We ran DFT-r2SCAN on Sn2AuZr [P4/nmm] and found that its Im ε_inter at ħω = 3 eV is 18 and its Im ε_inter at ħω = 5 eV is 9.0. We ran DFT-r2SCAN on RuTa2Hf2 [I4/mmm] and found that its Im ε_inter at ħω = 3 eV is 15 and its Im ε_inter at ħω = 5 eV is 12. When ZnAgMg2Ba [I4mm] is calculated with DFT-r2SCAN, the Im ε_inter at ħω = 3 eV is 3.5 and the Im ε_inter at ħω = 5 eV is 2.8. When Nb4Ru7Ge6 [Im-3m] is calculated with DFT-r2SCAN, the Im ε_inter at ħω = 3 eV is 27 and the Im ε_inter at ħω = 5 eV is 11. We ran DFT-r2SCAN on LaFe2Ga2C [P4/mmm] and found that its Im ε_inter at ħω = 0.5 eV is 34, its Im ε_inter at ħω = 0.75 eV is 27, its Im ε_inter at ħω = 1 eV is 32, its Im ε_inter at ħω = 1.25 eV is 37, its Im ε_inter at ħω = 1.5 eV is 29 and its Im ε_inter at ħω = 2 eV is 19. When Ca3Al2Sn4 [C2/m] is calculated with DFT-r2SCAN, the Im ε_inter at ħω = 3 eV is 22 and the Im ε_inter at ħω = 5 eV is 5.6. When NbZrHf2 [P4/mmm] is calculated with DFT-r2SCAN, the Im ε_inter at ħω = 3 eV is 11 and the Im ε_inter at ħω = 5 eV is 12. When NbFeCo [Imma] is calculated with DFT-r2SCAN, the Im ε_inter at ħω = 3 eV is 22 and the Im ε_inter at ħω = 5 eV is 9.4. We ran DFT-r2SCAN on HfRh3Al2 [P4/mmm] and found that its Im ε_inter at ħω = 3 eV is 12 and its Im ε_inter at ħω = 5 eV is 8.0. When Sc2Si3 [Fdd2] is calculated with DFT-r2SCAN, the Im ε_inter at ħω = 0.5 eV is 48, the Im ε_inter at ħω = 0.75 eV is 59, the Im ε_inter at ħω = 1 eV is 48, the Im ε_inter at ħω = 1.25 eV is 37, the Im ε_inter at ħω = 1.5 eV is 30 and the Im ε_inter at ħω = 2 eV is 25. When MgAg4Zn3 [P4/mmm] is calculated with DFT-r2SCAN, the Im ε_inter at ħω = 3 eV is 10 and the Im ε_inter at ħω = 5 eV is 2.9. When AgZr2Mg [P4mm] is calculated with DFT-r2SCAN, the Im ε_inter at ħω = 3 eV is 13 and the Im ε_inter at ħω = 5 eV is 5.5. When AlZnCu4Hf2 [P-3m1] is calculated with DFT-r2SCAN, the Im ε_inter at ħω = 3 eV is 13 and the Im ε_inter at ħω = 5 eV is 9.9. We ran DFT-r2SCAN on Sn5Ga2Ca5 [C2/m] and found that its Im ε_inter at ħω = 0.5 eV is 53, its Im ε_inter at ħω = 0.75 eV is 35, its Im ε_inter at ħω = 1 eV is 25, its Im ε_inter at ħω = 1.25 eV is 22, its Im ε_inter at ħω = 1.5 eV is 23 and its Im ε_inter at ħω = 2 eV is 19. When Zn5Zr3 [Cmmm] is calculated with DFT-r2SCAN, the Im ε_inter at ħω = 0.5 eV is 31, the Im ε_inter at ħω = 0.75 eV is 38, the Im ε_inter at ħω = 1 eV is 31, the Im ε_inter at ħω = 1.25 eV is 29, the Im ε_inter at ħω = 1.5 eV is 25 and the Im ε_inter at ħω = 2 eV is 20. When NiPtZn2 [Fm-3m] is calculated with DFT-r2SCAN, the Im ε_inter at ħω = 0.5 eV is 40, the Im ε_inter at ħω = 0.75 eV is 23, the Im ε_inter at ħω = 1 eV is 17, the Im ε_inter at ħω = 1.25 eV is 16, the Im ε_inter at ħω = 1.5 eV is 16 and the Im ε_inter at ħω = 2 eV is 13. When AlPdLaSi2 [I-4m2] is calculated with DFT-r2SCAN, the Im ε_inter at ħω = 0.5 eV is 72, the Im ε_inter at ħω = 0.75 eV is 32, the Im ε_inter at ħω = 1 eV is 36, the Im ε_inter at ħω = 1.25 eV is 21, the Im ε_inter at ħω = 1.5 eV is 23 and the Im ε_inter at ħω = 2 eV is 17. We ran DFT-r2SCAN on AlPt7Ca2As3 [I-4m2] and found that its Im ε_inter at ħω = 0.5 eV is 39, its Im ε_inter at ħω = 0.75 eV is 34, its Im ε_inter at ħω = 1 eV is 37, its Im ε_inter at ħω = 1.25 eV is 36, its Im ε_inter at ħω = 1.5 eV is 30 and its Im ε_inter at ħω = 2 eV is 22. When AlPt7Sr2As3 [I-4m2] is calculated with DFT-r2SCAN, the Im ε_inter at ħω = 3 eV is 10 and the Im ε_inter at ħω = 5 eV is 6.8. We ran DFT-r2SCAN on ScPd2AgAl2 [P-3m1] and found that its Im ε_inter at ħω = 0.5 eV is 80, its Im ε_inter at ħω = 0.75 eV is 47, its Im ε_inter at ħω = 1 eV is 23, its Im ε_inter at ħω = 1.25 eV is 16, its Im ε_inter at ħω = 1.5 eV is 13 and its Im ε_inter at ħω = 2 eV is 9.9. When Ga2AgMgSr [Imm2] is calculated with DFT-r2SCAN, the Im ε_inter at ħω = 3 eV is 12 and the Im ε_inter at ħω = 5 eV is 4.0. We ran DFT-r2SCAN on HgRhPu [Cmcm] and found that its Im ε_inter at ħω = 0.5 eV is 98, its Im ε_inter at ħω = 0.75 eV is 66, its Im ε_inter at ħω = 1 eV is 45, its Im ε_inter at ħω = 1.25 eV is 37, its Im ε_inter at ħω = 1.5 eV is 30 and its Im ε_inter at ħω = 2 eV is 21. We ran DFT-r2SCAN on Ni12Nd2P7 [P-6] and found that its Im ε_inter at ħω = 0.5 eV is 92, its Im ε_inter at ħω = 0.75 eV is 53, its Im ε_inter at ħω = 1 eV is 42, its Im ε_inter at ħω = 1.25 eV is 30, its Im ε_inter at ħω = 1.5 eV is 20 and its Im ε_inter at ħω = 2 eV is 14. We ran DFT-r2SCAN on PtLi2 [P6/mmm] and found that its Im ε_inter at ħω = 0.5 eV is 2.8, its Im ε_inter at ħω = 0.75 eV is 3.8, its Im ε_inter at ħω = 1 eV is 7.3, its Im ε_inter at ħω = 1.25 eV is 9.2, its Im ε_inter at ħω = 1.5 eV is 12 and its Im ε_inter at ħω = 2 eV is 9.4.